Calculated properties

At the r2SCAN+rVV10 level, NbVP (space group Pnma) shows a ρ of 6.98 g/cc, an energy relative to the most stable decomposition products of -90 meV atom⁻¹, an atomisation energy per atom of 6.10 eV per atom and a D(E_F) of 0.60 per eV per atom.
At the HSEsol level, wurtz-stannite Cu2MgSiSe4 shows a calculated energy band gap of 2.14 eV.
At the r2SCANh level, Zn8Ge8MoTe7O48 (space group No. 149) shows a net spin moment of 0.00 μB per atom.
According to DFT-HSE06, Cu2InAlSe4 (space group I-4) has a N_v*K* for holes (HSE06) of 1.5, a smallest principal hole effective mass (HSE06) of 0.86 mₑ, a maximum effective mass of holes over all directions with the HSE06 hybrid functional of 1.01 mₑ, a minimum vertical separation between the two highest valence bands near the VBM (HSE06) of 0.01 eV, an assured p-type complexity factor at the HSE06 level of 1.5 and an assured hole density-of-states effective mass (HSE06) of 1.25 mₑ.
According to DFT-r2SCAN, the (01-15) surface of Zr8O3N2 (space group R-3m) has a surface energy σ of 1.90 J m⁻².
According to DFT-r2SCAN, Y3NiPt (space group No. 11) has a calculated energy band gap of 0.00 eV.
According to the study of doping limits (r2SCAN, against HSE06's band edges), Ca5Ti2N6 (space group No. 15) has an n-type doping limit below the conduction band minimum of -0.18 eV and a p-type doping limit relative to the valence band maximum of 1.00 eV.
At the DFT-r2SCAN level, FeCoPt2 (space group No. 123) shows a largest local moment of 3.37 μB, a J_s of 1.27 T, a magnitude of the spin polarization at the Fermi level of 34 % and a min(E_non-FM) − E_FM of 22 meV per magnetic atom.
At the DFT-r2SCAN level, Mg3TeO6 (space group No. 148) shows a ΔH_f of -2.34 eV per atom.
At the r2SCAN+U level, AgMnF6 (space group P-1) shows an elongation of the Wulff shape of 1.19, a flatness of the equilibrium crystal habit of 1.51, a largest {hkl} Wulff area fraction of 44 %, an area-averaged γ of the equilibrium crystal shape (ECS) of 0.26 J m⁻², a ΔE_f (5 nm particle) of -2.047 eV per atom and a sphericity of the Wulff shape of 0.791.
According to DFT-PBEsol, Sc4Mg3 (space group No. 139) has a K_0 of 48 GPa.
According to HSEsol, Ca2V2O7 (space group P-1) has an average volume per atom of 12.8 Å3/atom.
At the DFT-r2SCAN level, L21 Fe2MnSi shows a ρ of 7.50 g/cc, an energy relative to the most stable decomposition products of 85 meV atom⁻¹, an atomisation energy per atom of 4.49 eV per atom and a D(E_F) of 0.58 per eV per atom.
According to DFT-r2SCAN, Mg8CoAl15O32 (space group No. 166) has a ΔH_f of -3.17 eV per atom.
According to r2SCAN+rVV10, AgCu2SbTe4 (space group No. 121) has a ρ of 6.20 g/cc, an energy relative to the most stable decomposition products of 43 meV atom⁻¹, an atomisation energy per atom of 3.08 eV per atom and a D(E_F) of 0.12 per eV per atom.
According to DD-r2SCANH with spin-orbit coupling, tetragonal CsReO4 (space group No. 141) has a smallest vertical gap relative to the band gap E_g, both from DD-r2SCANH of 0.00 eV.